DFT results

Task: estimate the PET-OMAD-S (machine-learned potential) result for PdMgCa [Pnma, #62].
Answer: formation energy per atom -0.6 eV atom⁻¹

Q: What does SG4 give for In3Ir [Pnma, #62] (remark: doubtful: it includes the strain energy of another functional's geometry)?
A: The formation energy per atom is -0.2 eV atom⁻¹.

Q: What does HSE06 give for Li3BrI2 [Imm2]?
A: The formation energy per atom is -1.5 eV atom⁻¹.

Q: What does rev-vdW-DF2 give for VCu2Se3S [Cm, #8]?
A: The formation energy per atom is -0.4 eV atom⁻¹.

Task: estimate the r2SCAN+rVV10 result for Pd3Mn2 [I4/mmm, #139] (remark: not the ground state).
Answer: formation energy per atom -0.4 eV atom⁻¹

Task: estimate the LDA result for InHgCl [I4/mmm, #139] (remark: doubtful: it includes the strain energy of another functional's geometry).
Answer: formation energy per atom -0.6 eV atom⁻¹

Q: What does PBEsol+D3 give for In6Ga2Te3Se3S2 [Cm] (remark: doubtful: it includes the strain energy of another functional's geometry)?
A: The formation energy per atom is -0.4 eV atom⁻¹.

Q: What does PBEsol give for InAlPd6 [Fm-3m, #225]?
A: The formation energy per atom is -0.5 eV atom⁻¹.

Task: estimate the r²SCAN result for LaZnAl [Pnma].
Answer: formation energy per atom -0.5 eV atom⁻¹

Task: estimate the PET-OMat-S (machine-learned potential) result for Ti6NbBi [Amm2].
Answer: formation energy per atom 0.0 eV atom⁻¹

Q: What does MS0 give for Hf3ScZn2Al6 [R3m] (remark: doubtful: it includes the strain energy of another functional's geometry)?
A: The formation energy per atom is -0.5 eV atom⁻¹.

Task: estimate the HSE06 result for SrSnO2 [Pmmn].
Answer: formation energy per atom -2.0 eV atom⁻¹

Task: estimate the PET-OMat-S (machine-learned potential) result for Mo2WVSi8 [Cmm2, #35].
Answer: formation energy per atom -0.4 eV atom⁻¹

Q: What does PBEsol give for In4CuPt2 [R-3m, #166]?
A: The formation energy per atom is -0.3 eV atom⁻¹.

Task: estimate the PBEsol result for Ir3Nb2Mg [P4/mmm, #123].
Answer: formation energy per atom -0.5 eV atom⁻¹

Q: What does LDA give for NiPt3Cu12 [Im-3m] (remark: doubtful: it includes the strain energy of another functional's geometry)?
A: The formation energy per atom is -0.1 eV atom⁻¹.

Q: What does MACE-MPA-0 (machine-learned potential) give for WTa3B4 [Cm, #8]?
A: The formation energy per atom is -0.7 eV atom⁻¹.

Q: What does PBEsol give for Cs4N6BrCl [Cmmm, #65]?
A: The formation energy per atom is -0.8 eV atom⁻¹.

Q: What does r2SCAN+D3(BJ)-ATM give for Bi2Se3O10 [C2/c]?
A: The formation energy per atom is -1.0 eV atom⁻¹.

Task: estimate the rMS-RPBEl result for lanthanum monosilicide (LaSi) [Cmcm, #63].
Answer: formation energy per atom -0.8 eV atom⁻¹
As measured, LaSi (Pnma) has a formation enthalpy of -130 kJ/mol (298 K).

Q: What does r2SCAN+D3(BJ) give for a 2D slab of TlLaI [P-3m1, #164] (1 monolayer)?
A: The formation energy per atom is -1.2 eV atom⁻¹.

Task: estimate the r²SCAN result for MoNi5 [P-62m].
Answer: formation energy per atom 0.0 eV atom⁻¹

Task: estimate the HSE06 result for BiZr [P4/nmm, #129] (remark: doubtful: it includes the strain energy of another functional's geometry).
Answer: formation energy per atom -0.5 eV atom⁻¹

Task: estimate the r2SCAN+SOC result for TlKS [P21/m, #11].
Answer: formation energy per atom -0.9 eV atom⁻¹